First-principles data

brannerite-type CdV2O6 (space group C2/m); r2SCAN+rVV10; theoretical least direct gap 2.56 eV